Calculated properties

* Na2UTe2O10 in C2/m, 300 K: r2SCAN meta-GGA frequency at 50% cumulative lattice thermal conductivity for 100 nm grains 79 cm⁻¹, frequency at 90% cumulative lattice thermal conductivity for 100 nm grains 523 cm⁻¹
* BaTi4(PO4)6 in R-3, 600 K: r2SCAN meta-GGA κ_lat (a axis) 1.4 W m-1 K-1, κ_lat (b axis) 1.4 W m-1 K-1, LTC along the c-axis 1.5 W m-1 K-1
* GeSb2Se4 in R3m, holes: HSE06+SOC peak τ-scaled power factor σS²/τ at 300 K 5.5 ×10¹⁰ W/(m K² s), peak τ-scaled power factor σS²/τ at 600 K 16 ×10¹⁰ W/(m K² s), peak τ-scaled power factor σS²/τ at 900 K 26 ×10¹⁰ W/(m K² s)
* K3SbS4 in Cmc21, at 300 K: r²SCAN+rVV10 frequency below which phonons contribute 50% of κ_L 47 cm⁻¹, frequency below which phonons contribute 90% of κ_L 141 cm⁻¹
* P4ON6 in Pnnm, electron carriers: r²SCAN+SOC 300 K Seebeck coefficient when doped to 1e+18 carriers per cubic centimeter -565 μV K⁻¹, 300 K Seebeck coefficient when doped to 1e+19 carriers per cubic centimeter -367 μV K⁻¹, 300 K Seebeck coefficient when doped to 1e+20 carriers per cubic centimeter -175 μV K⁻¹, 300 K Seebeck coefficient when doped to 1e+21 carriers per cubic centimeter -45 μV K⁻¹
* Ba6O5F in C2/m: r2SCAN meta-GGA single-axis rms displacement u_rms (Ba, 298 K) 0.093 Å, single-axis rms displacement u_rms (O, 298 K) 0.112 Å, single-axis rms displacement u_rms (F, 298 K) 0.121 Å
* CdZnSn2As4 in I-4: r²SCAN+SOC (remark: The undoped crystal's own electrons and holes change the coefficient by 10 μV/K or more up to 10¹⁸ per cm³ at 300 K, up to 10¹⁹ at 600 K and up to 10²⁰ at 900 K, and the second set's often at heavier doping and lower temperature too. Those values, of which some even have their sign reversed, hang on the gap, and on giving electrons and holes the same relaxation time. r2SCAN usually makes a gap too narrow. HSE06 gives these bands a gap of 0.45 eV) intrinsic carrier concentration at 300 K 1.3e+17 cm⁻³, intrinsic carrier concentration at 600 K 1e+18 cm⁻³, intrinsic carrier concentration at 900 K 3.2e+18 cm⁻³
* Ba2ZnO3 in C2/c, electron carriers: HSE06+SOC 900 K Seebeck coefficient when doped to 1e+18 carriers per cubic centimeter -533 μV K⁻¹, 900 K Seebeck coefficient when doped to 1e+19 carriers per cubic centimeter -338 μV K⁻¹, 900 K Seebeck coefficient when doped to 1e+20 carriers per cubic centimeter -172 μV K⁻¹, 900 K Seebeck coefficient when doped to 1e+21 carriers per cubic centimeter -88 μV K⁻¹
* BeCdSn2As4 in I-4: r²SCAN+rVV10 average self-force constant of Be 104 N/m, average self-force constant of Cd 105 N/m, average self-force constant of Sn 167 N/m, average self-force constant of As 153 N/m
* CdZn2S3 in Cc: r2SCAN meta-GGA (remark: without LO-TO splitting) highest optical phonon frequency at Γ 328 cm⁻¹
* InS in R3m: r²SCAN+rVV10 and r²SCAN average LO phonon energy 38 meV
* CaMg2Al2N4 in Cm: r2SCAN meta-GGA heat of formation -1.27 eV per atom